First-principles data

zinc-blende ZnS (space group F-43m, cubic), silver interstitial, in the energetically most favorable arrangement on its migration route; PBEsol (remark: a rival form or path lies close; not checked against measurements); diagonal component of the isotropic elastic dipole tensor, P_11 = P_22 = P_33 (charge state +1, E_F at VBM, positive for lattice expansion): 9.5 eV
(CH3)3CNH2* dissociation to CH3C(CH2)(CH3)NH2* and H* on the Mo(110) surface with 2.3 preadsorbed EtCp ligands per nm², A = 1.75 nm²; harmonic transition-state theory on rev-vdW-DF2 (remark: this method missed its lab check on clean surfaces' barriers; may be too fast, as any rise to the separated fragments isn't counted); log10(k_1/s⁻¹), forward step, T = 200 °C: 5.7; log10(k_1/s⁻¹), forward step, T = 300 °C: 6.8; log10(k_1/s⁻¹), forward step, T = 400 °C: 7.7
Si-doped 2H-MoTe2 (P63/mmc) with 2.08% of Te sites substituted (5.4×10²⁰ cm⁻³), neutral dopants periodically arranged in the layered bulk, cell fixed to the undoped r2SCAN+rVV10 one, spin-orbit interaction omitted; TASK on r²SCAN+rVV10 geometries (remark: not checked against measurements); doped-to-pristine valence band velocity ratio with band folding removed, at the level reached by one hole per dopant: 0.72; spectral weight retained by the unfolded valence band at the level one hole per dopant would reach: 76 %; Si-projected weight of the valence band at the energy reached by one hole per dopant: 0.5 %; pre-doping valence-band weight on the substituted host atom at the energy reached by one hole per dopant: 0.6 %
a-InGaZnO (In:Ga:Zn = 2:1:2), In atom (bonded to 5 O; to 6 O without the defect; 2.71 Å from the defect) at an O vacancy (charge +2; the missing O was bonded to 2 In, 1 Ga and 1 Zn; nearest metals Ga at 2.1 Å, Zn at 2.4 Å, In at 2.4 Å, In at 2.7 Å and Ga at 3.0 Å); HSE06 on r²SCAN geometries (remark: such values missed their lab check, which had only other elements; a learned potential made the glass; includes a lasting rearrangement of the glass); QCC C_Q for In-115: -225 MHz
cuprite (Cu2O), hydrogen interstitial complexed with a sodium substitutional on copper, charge +1, atom: Na with 4 O at 2.16 to 2.33 Å, 1 H at 2.21 Å and 2 Cu at 2.59 to 2.76 Å, part of the defect; r²SCAN ΔSCF (remark: such values missed their lab check, which had only other elements); Na 1s core-level binding energy shift relative to substitutional Na on the Cu site in charge state 0: 0.72 eV; initial-state component of the Na 1s XPS chemical shift, referenced to sodium substituting for copper in the 0 charge state: 0.71 eV; final-state contribution to the Na 1s core-level shift relative to Na on the Cu site in charge state 0: 0.01 eV
amorphous In2O3 (a-In2O3), O atom (bonded to 3 In; to 4 In without the defect; 3.94 Å from the defect) at an O vacancy (charge 0; the missing O was bonded to 4 In; nearest metals In at 1.9 Å, In at 2.1 Å, In at 2.3 Å, In at 2.8 Å and In at 3.9 Å); r2SCAN (remark: not checked against measurements; a learned potential made the glass; the structure isn't a minimum in HSE06; it may ionize in a larger cell; with the core hole its sign may differ); O 1s binding energy shift without final-state effects, relative to the O average in the defect-free film: 0.28 eV; change in the atom's initial-state O 1s binding energy on introducing the defect: -0.09 eV
a-HfO2 slab with a surface OH concentration of 6.7 per nm², reaction O-AlMeCl* + H2O → O-AlCl(OH)* + CH4 (co-reactant's ligand exchange; following O-H* + AlMe2Cl → O-AlMeCl* + CH4; the grafted Al is bonded to one O and one OH of the surface), simulation cell of area 1.19 nm²; r²SCAN+rVV10 (remark: this method missed its lab check on barriers; one patch of a glass that a learned potential made; the barrier may be largely the molecule's release from another site); transition-state energy above the adsorbed reactants: 0.92 eV; transition state energy E_TS referenced to the non-interacting reactants: 0.09 eV; ΔE‡_rev (adsorbed products → TS): 2.24 eV
clean m-ZrO2(-111), Mo atom (bonded to O and 4 Cl, and to O of the surface) of intact adsorbed MoOCl4, θ = 0.75 nm⁻²; r²SCAN on r²SCAN+rVV10 geometries (remark: partly dissociated, with a bond stretched by over 18%; less sure, as electrons probably drifted into a level that the hole pulls down); Bader atomic charge q(Mo) in the core-hole final state, hole charge counted: 2.13 e; increase in the adsorbate's Bader electron population with the core hole (an overestimate of the charge transfer): 0.50
CHCO adsorbed on RuAl(110) exposing both Al and Ru atoms; RPBE//rev-vdW-DF2 (remark: the same calculation in rev-vdW-DF2 missed its lab check); formation energy relative to CH4(g), H2O(g) and H2(g): 3.32 eV
rutile TiO2 (space group P42/mnm), Os on Ti's site, net spin 1 μB at charge +3 and 2 μB at charge +2; DD-r²SCAN (remark: depends on the cell's size; such values missed their lab check); vertical emission energy for radiative electron capture at charge state +3: 1.56 eV; vertical photoionisation energy for electron release from charge state +2: 3.03 eV
the reaction H2O* + O* → 2 OH* on Ru(10-15) precovered with 8.9 O per nm², 1.35 nm² cell; rev-vdW-DF2 (remark: the layer rearranges into a higher form than its reference, and a lower one may exist; the search may have missed a lower arrangement of the layer); transition-state O–H bond length for the bond being broken: 1.27 Å; TS H···O distance (bond formation): 1.19 Å; magnitude of the TS imaginary frequency with the slab atoms held fixed: 963 cm^-1; transition-state net Bader charge of the adsorbate: -0.80 e; E_ZPE(TS) − E_ZPE(IS): -0.12 eV
initially bare α-Al2O3(1-102), after replacing 1.6 O per nm² by S, cell area 1.22 nm²; r²SCAN+rVV10 (remark: from a provisional projection); back-bond strength as mean ICOHP before modification, Al–O bonds that stay intact at surface Al bonding to 1 added S: -4.73 eV; final-state average ICOHP of the unbroken back bonds to O of surface Al atoms having 1 added S neighbors: -4.54 eV